{"formula": "InGa3N2As2", "sg": "P3m1", "case": "(11-20) surface, 3.6 Å film", "xc": "TM", "remark": "doubtful: it includes the strain energy of another functional's geometry", "γ_surf [J m-2]": 0.13}
{"formula": "Pd5Te", "sg": "C2/m", "xc": "PET-OMat-S (machine-learned potential)", "remark": "without LO-TO splitting", "maximum zone-center phonon frequency (no LO-TO splitting) [cm^-1]": 198}
{"formula": "Rh8WV3", "sg": "C2/m", "xc": "PET-MAD-S 1.6 (machine-learned potential)", "atomic volume [Å³ per atom]": 13.8}
{"formula": "Cu4MoTaTi6", "sg": "I4/mmm", "xc": "DFT (PBEsol)", "density of states within about 0.4 eV of the Fermi energy [states/eV per atom]": 1.230, "maximum phonon frequency at Γ (simulation cell) [cm^-1]": 276.8}